Within DFT (PBEsol), Ba₂HfPbO₆ (I4/m) (remark: doubtful) is found to have a hole mass (harmonic mean over directions) of 2.533 m_e.
LiInSe₂ (R3̄m) was studied in revTPSS (remark: doubtful), where its hole mass (harmonic mean over directions) equals 0.552 m_e.
WMoO₆ (Cmm2) (+2% uniaxial strain along [100], other dimensions held) was studied in vdW-DF-C09 (remark: doubtful), where its hole mass (harmonic mean over directions) equals 1.870 m_e.
Cu₂InGaO₄ (P3̄m1) was studied in WC (remark: doubtful), where its hole mass (harmonic mean over directions) equals 3.064 m_e.
Within WC, Ba₃ZrHf₂O₉ (P4/mmm) (remark: doubtful) is found to have a hole mass (harmonic mean over directions) of 1.165 m_e.
KLaSn2O6 (P4/mmm) was studied in DFT (PBEsol) (remark: doubtful), where its hole mass (harmonic mean over directions) equals 1.935 m_e.
Ge₅SnN₈ (Pm) (-0.5% biaxial strain in the (100) plane) was studied in DFT (PBEsol) (remark: doubtful), where its hole mass (harmonic mean over directions) equals 4.275 m_e.
InAlGa2As2P2 (Pm) was studied in DFT (PBEsol), where its hole mass (harmonic mean over directions) equals 0.196 m_e.
Within SCAN, HfSi₂O₆ (C2) is found to have a hole mass (harmonic mean over directions) of 3.741 m_e.
Within DFT (PBE), Pb₂ScNbO₆ (P4/mmm) (on the lattice of Ba2ScNbO6) (remark: doubtful) is found to have a hole mass (harmonic mean over directions) of 1.593 m_e.
Within DFT-LDA, PbSnSSe (Amm2) (+1.6% uniaxial strain along [100]) is found to have a hole mass (harmonic mean over directions) of 0.134 m_e.
Within DFT (PBEsol), CdZnSc₄O₈ (F4̄3m) (+4.5% shear strain between [110] and [001]) is found to have a hole mass (harmonic mean over directions) of 0.937 m_e, an energy relative to the unstrained cell of 6.189 meV/atom and a shear stress of 3.561 GPa.
Hf₅SiN₈ (R3̄m) (at 10 GPa) was studied in DFT-LDA (remark: doubtful), where its hole mass (harmonic mean over directions) equals 0.582 m_e.
Within DFT (r2SCAN), Al₄P₃Sb (Amm2) is found to have a hole mass (harmonic mean over directions) of 0.275 m_e.
ZnTlGaO₄ (R3m) (-2% uniaxial strain along [11-20]) was studied in DFT (PBE) (remark: doubtful), where its hole mass (harmonic mean over directions) equals 0.537 m_e.
Ga₃TeSe₂ (Cm) (-1.2% biaxial strain in the (001) plane) was studied in PBE+D3(BJ), where its hole mass (harmonic mean over directions) equals 0.168 m_e, its energy relative to the unstrained cell equals 1.903 meV/atom and its mean in-plane stress, positive in tension equals -0.859 GPa.
CsNiCl3-type CsCdBr₃ was studied in DFT (PBEsol) (remark: doubtful), where its hole mass (harmonic mean over directions) equals 0.925 m_e.
Within DFT-LDA, wurtzite GaAs (P6₃mc) is found to have a hole mass (harmonic mean over directions) of 0.081 m_e, a shear modulus (Hill average) of 43.78 GPa, a Young's modulus (Hill average) of 110.2 GPa, an elastic constant C11 of 140.5 GPa and an elastic constant C12 of 50.87 GPa. When GaAs (F-43m) is measured, the hole mass is 0.5 m_e (298 K), the shear modulus is 48.7 GPa and the Young's modulus is 117 GPa.
MgZnSi2As4 (I-4) (-1.2% uniaxial strain along [110]) was studied in PW91, where its hole mass (harmonic mean over directions) equals 0.190 m_e.
Within revPBE, Hf₃TiO₈ (P4̄2m) (on the lattice of Hf3ZrO8) (remark: doubtful) is found to have a hole mass (harmonic mean over directions) of 2.672 m_e.
AgCl (P6₃mc) was studied in GFN1-xTB (tight binding), where its hole mass (harmonic mean over directions) equals 1.706 m_e.
SiO₂ (Pccn) (+1% biaxial strain in the (100) plane) was studied in optB88-vdW (remark: doubtful), where its hole mass (harmonic mean over directions) equals 2.268 m_e.
Al₂PAs (F4̄3m) was studied in DFT (PBEsol), where its hole mass (harmonic mean over directions) equals 0.281 m_e.
hexagonal BN (+2.25% shear strain between [11-20] and [1-100]) was studied in DFT (PBE) (remark: doubtful), where its hole mass (harmonic mean over directions) equals 0.954 m_e.
A 2D sheet of PtZrTiS₆ (+1.5% biaxial strain in its plane) was studied in GLLB-SC, where its hole mass (harmonic mean over directions) equals 0.464 m_e.
La₂Zr₂O₇ (Fd3̄m) (-2.4% uniaxial strain along [001], other dimensions held) was studied in SCAN, where its hole mass (harmonic mean over directions) equals 0.830 m_e.
sarcopside-type Ni₃P₂O₈ (+1% uniaxial strain along [010]) was studied in DFT (PBEsol) (remark: doubtful), where its hole mass (harmonic mean over directions) equals 1.868 m_e.
Within PBE+D3, Ga₈Se₇S (P3m1) (-3.6% biaxial strain in the (0001) plane) is found to have a hole mass (harmonic mean over directions) of 0.327 m_e.
Within rev-vdW-DF2, InScN2 (P3m1) (+2% uniaxial strain along [1-100]) (remark: doubtful) is found to have a hole mass (harmonic mean over directions) of 0.538 m_e.
Cu₂ClI (P3m1) was studied in GFN1-xTB (tight binding), where its hole mass (harmonic mean over directions) equals 1.160 m_e, its shear modulus (Hill average) equals 14.76 GPa, its Young's modulus (Hill average) equals 40.53 GPa, its elastic constant C11 equals 75.85 GPa and its elastic constant C12 equals 42.83 GPa.
Within DFT (PBEsol), ZrGeO4 (Cmmm) (remark: doubtful) is found to have a hole mass (harmonic mean over directions) of 1.697 m_e.
InGa₂Al₂As₅ (I4̄m2) (+1% biaxial strain in the (001) plane) was studied in revPBE, where its hole mass (harmonic mean over directions) equals 0.068 m_e, its energy relative to the unstrained cell equals 1.435 meV/atom and its mean in-plane stress, positive in tension equals 0.915 GPa.